DFT results

At the WC level, the (110) surface of Na3LiWO5 (space group P-1) (8.7 Å film) shows an ionization potential (IP) of 4.93 eV.
At the r²SCAN level, the (100) surface of YSc2N3 (space group P4/nmm) (6.5 Å film) shows a mean NN distance of 2.136 Å, a film thickness measured between the outermost atomic centers of 5.019 Å and a minimum interatomic distance of 2.097 Å.
At the TM level, the neutral point defect Vac_Ga (site 1 of 2) in Zn3Ga2Ge3N8 (space group P-4) (32-atom cell, chemical potentials of the pure elements) (remark: doubtful: it includes the strain energy of another functional's geometry) shows a defect formation energy of 7.15 eV.
According to PBEsol, the neutral point defect Vac_Y (site 2 of 2) in Y3Ni7Ge4 (space group C2/m) (28-atom cell, chemical potentials of the pure elements) has a defect formation energy of 4.04 eV.
At the r2SCAN+D3(BJ)+SOC level, the point defect Pd_Au (8-fold site) in Zr4NbAu3 (space group P4/mmm) (1/12 substitution) (remark: doubtful: it includes the strain energy of another functional's geometry) shows a substitution energy of -0.03 eV.
According to PBEsol, tetragonal SrZrO3 (space group I4/mcm) has an E_form of -3.41 eV per atom. As measured, SrZrO3 (Pnma) has a formation enthalpy of -1767.3 kJ/mol (298 K).
According to HSE06, HgInPSe (space group R3m) has an electron effective mass of 0.05 m0.
According to r²SCAN, PuOCl(100) surface (space group P4/nmm) (7.9 Å slab) has a conduction band minimum below the vacuum level of 2.79 eV.
At the HLE17 level, the neutral point defect Al_Pb (site 2 of 2) in NaAlPb2O6 (space group R3) (calculated in a cell of 40 atoms) shows a total spin magnetic moment of the cell of 1 μB and a maximum site-projected spin moment of 0.265 μB.
At the HSE06 level, pyrite-type PbO2(001) surface (5.4 Å slab) shows an ionization potential (IP) of 8.39 eV.
According to OFR2, Ti2Rh(110) surface (space group I4/mmm) (4.3 Å slab) (remark: doubtful: it includes the strain energy of another functional's geometry) has a surface energy σ of 2.22 J/m^2.
At the HSE06 level, a nanosheet of InSb2Te4 shows a vacuum work function of 4.63 eV.
According to PET-MAD-S 1.6 (machine-learned potential), padmaite (PdBiSe) has a mean atomic volume of 23.0 Å^3/atom.
At the r2SCAN+D3(BJ)-ATM level, YRhPdZn(110) surface (space group F-43m) (6.8 Å slab) shows a vacuum work function of 3.58 eV.
According to r²SCAN, the neutral point defect Vac_Zr (site 2 of 2) in Hf4Zr3C7 (space group R-3m) (calculated in a cell of 42 atoms) has a DOS near E_F (about ±0.4 eV) of 0.261 states/eV per atom.
At the HSE06 level, a film with its surfaces parallel to the (101) planes of Hf3Si2 (thickness ~8 Å, Zr replacing the outermost Hf atoms) shows a vacuum work function of 3.65 eV.
According to vdW-DF-C09, WV2IrO8 (space group Imm2) has a net spin moment of 0.17 μB/atom.
According to LDA, a sheet of Nb2CSe2 has a DOS near E_F (about ±0.4 eV) of 0.247 states/eV per atom.
According to LDA, Cu2ZrTe3 (space group C2/m) has a DOS near E_F (about ±0.4 eV) of 0.134 states/eV per atom.
According to HSE06, the point defect C_N (site 2 of 4) in ZrTi2N3 (space group P-3m1) (1/24 substitution) has a DOS near E_F (about ±0.4 eV) of 0.296 states/eV per atom.
According to PBEsol, Sn3Ge7Si2 (space group C2) has a DOS near E_F (about ±0.4 eV) of 0.091 states/eV per atom.
According to PBEsol, a film with its surfaces parallel to the (101) planes of Ag6Al (t_film ≈ 9 Å, surface ∥ parent {771}_cubic, outermost Ag → Zn) has a vacuum work function of 4.22 eV.
At the r²SCAN level, the point defect Cr_Fe (next to 4 Fe, 2 Pd and 6 Pt) in Fe5Pt4Pd (space group P2/m) (1/20 substitution) shows a DOS near E_F (about ±0.4 eV) of 0.616 states/eV per atom, a near-E_F spin polarization of -45.27 %, a total spin magnetic moment of the cell of 71.82 μB and a maximum site-projected spin moment of 3.403 μB.
According to PBEsol, the point defect Cl_F (next to 6 F and 3 La) in LaF3 (space group P-3c1) (1/54 substitution) has a theoretical maximum gap around the Fermi energy of 5.642 eV and a theoretical energy gap between occupied and unoccupied states of 5.642 eV. In experiments on undoped LaF3 (P-3c1), the band gap is 9.7 eV.